Computed values

an As2TeSe2(201) slab (#12) was studied in r2SCAN+rVV10, where its surface energy σ equals 0.21 J m-2.